DFT results

PET-OMat-S+D3(BJ) (machine-learned potential) predicts that monoclinic ordered Ga0.2Al0.8Sb (#8) has a compression modulus of 53 GPa.
MACE-MPA-0 (machine-learned potential) predicts that tetragonal AuCl (#141) (ε_biax = +1.5% in the (001) plane) has an E_strain of 0.690 meV per atom and a mean in-plane stress (negative in compression) of 0.252 GPa.
OFR2 gives orthorhombic Ta3AlC (#63) (same cell size and shape as Ta3GaC) a DOS near E_F (about ±0.2 eV) of 0.383 states/eV per atom.
HISS gives BeCd3Se2Te2 (C2) a calculated electronic band gap of 2.3 eV.
r²SCAN gives tetragonal Ti4RhPd (#123) (ε_biax = -2% in the (001) plane) a lowest optical phonon frequency at Γ (imaginary shown as negative) of 99.99 cm^-1.
GGA-PBEsol predicts that tetragonal Mg4ZnCu3 (#123) has a compression modulus of 71 GPa.
GGA-PBEsol predicts that orthorhombic AuCa (#63) has a DOS near E_F (about ±0.2 eV) of 0.545 states/eV per atom.
r²SCAN gives Sc3RuAg2 (P4/mmm) a unit-cell parameter a of 3.271 Å, a unit-cell edge length c of 10.47 Å, a ρ of 6.694 g/cm3, an average nearest-neighbor distance of 2.862 Å and an Ag–neighbour distance averaged over the 14 closest atoms of 3.135 Å.
MACE-MPA-0 (machine-learned potential) predicts that trigonal GeSiC (#156) (uniaxial strain ∥ [0001]: -3%, transverse dimensions constant) (remark: without LO-TO splitting) has a highest optical phonon frequency at Γ of 687 cm^-1.
LDA gives monoclinic BaSr5S2Se4 (#8) a hole conductivity effective mass (directional harmonic mean) of 0.435 m₀.
r²SCAN gives orthorhombic In3PAs2 (#44) a compression modulus of 61 GPa.
r2SCAN+SOC predicts that monoclinic CaZrBi2 (#12) has a DOS near E_F (about ±0.4 eV) of 0.324 states/eV per atom.
HSE gives monoclinic AuGeAs2 (#12) (remark: without LO-TO splitting) a highest optical phonon frequency at Γ of 262 cm^-1.
HSE gives tetragonal HfTiMoCu (#99) (remark: without LO-TO splitting) a highest optical phonon frequency at Γ of 279 cm^-1.
HSE gives trigonal In2GaN3 (#164) a calculated direct gap E_g,dir of 1.673 eV.
HSE gives trigonal Sc2InAl3N6 (#164) (ε_biax = -0.8% in the (0001) plane) a calculated electronic band gap of 2.4 eV.
GGA-PBEsol gives orthorhombic CaMg2Se3 (#71) an average volume per atom of 22 A^3/atom.
r2SCAN+rVV10 gives D022 TaPt3 (#139) a DOS near E_F (about ±0.2 eV) of 0.354 states/eV per atom and an average Fermi velocity of 5.686 10⁵ m/s.
HSE predicts that rhombohedral AuVO3 (#148) has a ρ of 7.994 g/cm3, an average nearest-neighbor distance of 1.858 Å, a unit-cell parameter a of 4.961 Å, a unit-cell edge length c of 17.30 Å and an Au–neighbour distance averaged over the 6 closest atoms of 2.537 Å.
GGA-PBEsol gives trigonal Ta2WSiC4 (#156) a lowest optical phonon frequency at Γ (imaginary shown as negative) of 53.98 cm^-1.
HSE gives Ba3Sn2O7 (Cmmm) (+2% biaxial strain in the (001) plane) a calculated electronic band gap of 3.3 eV.
r²SCAN predicts that orthorhombic BaCuInSn2 (#44) (same cell size and shape as BaPtInSn2) has an electrical resistivity at 300 K of 28 μΩ·cm.
SevenNet-l3i5 (machine-learned potential) gives InTe (Fm-3m) (+3% shear strain between [001] and [110]) an E_strain of 1.070 meV per atom and a τ_shear of 0.368 GPa.
HSE gives rhombohedral RbN3 (#166) (same cell size and shape as KN3) an average nearest-neighbor distance of 1.599 Å and an average distance from the Rb site to its 6 nearest neighbors of 2.881 Å.
LDA predicts that MgSO4 (I41/amd) has a calculated electronic band gap of 6.0 eV.
HSE12s gives cubic NaAg3HfS4 (#215) ([001], [110] shear strain component = +3.38%) a calculated direct gap E_g,dir of 3.036 eV.
r²SCAN predicts that Nb4RuAlN2 (P-6m2) has an average volume per atom of 14 A^3/atom.
r²SCAN predicts that trigonal Al2BP2As (#156) (ε_biax = -1.5% in the (10-10) plane) has an E_strain of 5.886 meV per atom and a mean in-plane stress (negative in compression) of -3.454 GPa.
LDA predicts that C2HgN2S2 (P21/c) (remark: doubtful: it includes the strain energy of another functional's geometry) has a ΔE_f of 0.3 eV/atom. Experimentally, C2HgN2S2 (C2/m) has a formation enthalpy of 200.8 kJ/mol (298.15 K).
LDA predicts that orthorhombic Pt2CuZn (#65) has an average volume per atom of 13 A^3/atom.
HSE gives RbHgF (P4/nmm) (remark: doubtful: it relaxed to a cell whose proportions differ from the given one's by over 8%) a calculated direct gap E_g,dir of 2.950 eV.
GGA-PBEsol gives tetragonal Ta2NbGe2 (#127) an average volume per atom of 16 A^3/atom.